Simulation summary

compound, space group, functional, result
CmAs, Fm3̄m, r2SCAN+rVV10, Cm 6d orbital occupancy per atom 2.1; Cm 5f orbital occupancy per atom 7.1; occupied Cm 5f band center relative to the Fermi level -3.46 eV; n(As 4s) per atom summed over filled states 1.5; normalized first moment of the occupied As 4s projected density of states about EF -10.40 eV; n(As 4p) per atom summed over filled states 3.7
barium copper germanide BaCu₂Ge₂, I4/mmm, r²SCAN, n(Ge 4p) per atom summed over filled states 3.4; normalized first moment of the occupied Ge 4p projected density of states about EF -2.51 eV